First-principles data

rev-vdW-DF2 gives AlCpCl adsorbed on Al-terminated D023-ZrAl3(110) a Bader charge on the adsorbate (net) of -0.73 e, an adsorption-induced work function change at a coverage of one adsorbate per 1.47 nm² of -0.19 eV and a maximum harmonic vibrational wavenumber of the adsorbate of 3134 1/cm.
rev-vdW-DF2 gives NH3(ads) on NH-precovered Rh(211) with a NH areal density of 9.4 × 10^14 cm⁻² (1.07 nm² cell) a Bader charge on the adsorbate (net) of 0.02 e, a ΔΦ (after minus before adsorption) of -0.27 eV and a maximum harmonic vibrational wavenumber of the adsorbate of 3470 1/cm.
r²SCAN+rVV10 gives W(CO)6 bound to hydroxylated monoclinic HfO2(001), areal density of bridging OH 7.6/nm² (coverage 0.95 per nm², intact) a Bader charge on the adsorbate (net, positive for electron loss) of -0.03 e and an adsorption-induced vacuum level shift of -0.15 eV.
rev-vdW-DF2 predicts that a SiH3SiH2 adsorbate on Si-terminated Mo3Si(110) bearing 5.9 I atoms nm⁻² (1.35 nm² cell) has a Bader charge on the adsorbate (net) of -0.19 e, a ΔΦ (after minus before adsorption) of 0.07 eV and a maximum harmonic vibrational wavenumber of the adsorbate of 2188 1/cm.